Calculated properties

Sr(BF4)(HF2) (P2), gap: G0W0 by the Bethe-Salpeter equation (on r²SCAN's bands) -> binding energy of the lowest singlet exciton by the Bethe-Salpeter equation 1.842 eV, height of the first bright exciton above the lowest singlet 0.000 meV, separation of the lowest singlet from the first that isn't dark 0.000 meV, total oscillator strength of the first bright exciton 0.25 per nm³, best-polarised oscillator strength of the first bright exciton 0.8 per nm³, height of the lowest singlet exciton above the lowest triplet 112.5 meV